| formula | theory | ν_H | longitudinal wave speed c_L in a polycrystal [km s⁻¹] | aggregate shear-wave velocity V_S [km s⁻¹] | elastic Debye temperature θ_D [K] |
|---|---|---|---|---|---|
| B1 magnesium monosulfide | DFT-r2SCAN | 0.211 | 7.723 | 4.677 | 592.7 |